Crystal  Symmetry  Theory  Remark  Result
K3Na6AsP2  Immm  MVS  -  directional harmonic mean hole mass ⟨1/mh*⟩⁻¹ 0.478 m_0
GaNbF6  Fm-3m  N12  -  directional harmonic mean hole mass ⟨1/mh*⟩⁻¹ 1.079 m_0
InGaS2  Cm  MS1  -  directional harmonic mean hole mass ⟨1/mh*⟩⁻¹ 0.438 m_0
LiBeZrAu  F-43m  revTPSS  doubtful  directional harmonic mean hole mass ⟨1/mh*⟩⁻¹ 0.440 m_0
Al7P2As2Sb3  I-4m2  PBEsol  -  directional harmonic mean hole mass ⟨1/mh*⟩⁻¹ 0.232 m_0; isotropic shear modulus μ (Hill approximation) 35.26 GPa; aggregate Young's modulus Y (VRH) 89.87 GPa; C11 121.6 GPa; C12 28.87 GPa
ScNbO4  F-43m  vdW-DF3-opt1  doubtful  directional harmonic mean hole mass ⟨1/mh*⟩⁻¹ 1.816 m_0
MgAl2B2O7  R32  N12  doubtful  directional harmonic mean hole mass ⟨1/mh*⟩⁻¹ 4.122 m_0
Mg3Mn2HgS6  P3m1  PBEsol  not the ground state  directional harmonic mean hole mass ⟨1/mh*⟩⁻¹ 0.567 m_0; isotropic shear modulus μ (Hill approximation) 15.89 GPa; aggregate Young's modulus Y (VRH) 43.84 GPa; C11 85.14 GPa; C12 53.98 GPa; C13 46.82 GPa
Mg2TaN3  C2/c  mTASK  -  directional harmonic mean hole mass ⟨1/mh*⟩⁻¹ 0.586 m_0
PbTi2SnO6  R3m  HSE06  -  directional harmonic mean hole mass ⟨1/mh*⟩⁻¹ 0.670 m_0
Rb2TlPO4  I-42m  AM05  doubtful  directional harmonic mean hole mass ⟨1/mh*⟩⁻¹ 3.171 m_0
Mg4ZnSe5  R3m  PBEsol+U  -  directional harmonic mean hole mass ⟨1/mh*⟩⁻¹ 0.464 m_0
Ga2TeSe  Pm  r2SCAN+D3(BJ)  -  directional harmonic mean hole mass ⟨1/mh*⟩⁻¹ 0.287 m_0; isotropic shear modulus μ (Hill approximation) 17.57 GPa; aggregate Young's modulus Y (VRH) 43.72 GPa; highest Γ-point phonon frequency of the simulation cell 303.9 cm⁻¹; mixing energy relative to GaSe and GaTe in the R3m structure 14.53 meV per atom; ν (Hill average) 0.244
MgHg2ZnS4  P3m1  r2SCAN  -  directional harmonic mean hole mass ⟨1/mh*⟩⁻¹ 0.350 m_0
Li4SrSb2  R-3m  r2SCAN  -  directional harmonic mean hole mass ⟨1/mh*⟩⁻¹ 0.323 m_0
CsAsS2  R-3m  TASK  -  directional harmonic mean hole mass ⟨1/mh*⟩⁻¹ 0.767 m_0
YSeCl  F-43m  rSCAN  doubtful  directional harmonic mean hole mass ⟨1/mh*⟩⁻¹ 0.705 m_0
Hg2Zn2SeS3  C2  r2SCAN+D3(BJ)-ATM  -  directional harmonic mean hole mass ⟨1/mh*⟩⁻¹ 0.226 m_0; mixing energy relative to HgZnS2 and HgZnSe2 in the I-42d structure 3.370 meV per atom
Na2Bi2O2SSe  P4mm  rVV10  -  directional harmonic mean hole mass ⟨1/mh*⟩⁻¹ 0.848 m_0
Hg2Pb5S4Se3  R3m  PBEsol  -  directional harmonic mean hole mass ⟨1/mh*⟩⁻¹ 0.392 m_0
Cs2Sb2STe3  P1  AK13  -  directional harmonic mean hole mass ⟨1/mh*⟩⁻¹ 2.271 m_0
CsNaTa2O6  Fm-3m  PBEsol  doubtful  directional harmonic mean hole mass ⟨1/mh*⟩⁻¹ 1.498 m_0
WMoSe2S2  P1  r2SCAN+D3(BJ)  -  directional harmonic mean hole mass ⟨1/mh*⟩⁻¹ 0.805 m_0; highest Γ-point phonon frequency of the simulation cell 432.3 cm⁻¹; mixing energy relative to WMoSe4 and WMoS4 in the Cm structure -1.165 meV per atom
MgLa2GeO6  C2/m  MS1  doubtful  directional harmonic mean hole mass ⟨1/mh*⟩⁻¹ 1.530 m_0
ScIn5N6  P3m1  PBEsol  doubtful: the gap is so narrow that the bands may be inverted  directional harmonic mean hole mass ⟨1/mh*⟩⁻¹ 0.203 m_0
KLiGeCl6  F-43m  PBEsol  doubtful  directional harmonic mean hole mass ⟨1/mh*⟩⁻¹ 1.246 m_0
Pb3S2Se  C2/c  r2SCAN+rVV10  doubtful  directional harmonic mean hole mass ⟨1/mh*⟩⁻¹ 0.135 m_0
FrRuCl2F4  P-1  r2SCAN  not the ground state; doubtful  directional harmonic mean hole mass ⟨1/mh*⟩⁻¹ 2.187 m_0
Sb3AsNb4O16  P1  r2SCAN+D3(BJ)  -  directional harmonic mean hole mass ⟨1/mh*⟩⁻¹ 1.624 m_0
H6S2IBr  R3m  r2SCAN+D3(BJ)  doubtful: it relaxed to a cell whose proportions differ from the given one's by over 8%  directional harmonic mean hole mass ⟨1/mh*⟩⁻¹ 0.939 m_0; highest Γ-point phonon frequency of the simulation cell 2228 cm⁻¹; mixing energy relative to H3SBr and H3SI in the R3m structure 3.203 meV per atom
BaSe2S  P-421m  mBEEF  -  directional harmonic mean hole mass ⟨1/mh*⟩⁻¹ 1.321 m_0
Sr2C3  Pnnm  PBEsol+D3(BJ)  -  directional harmonic mean hole mass ⟨1/mh*⟩⁻¹ 1.437 m_0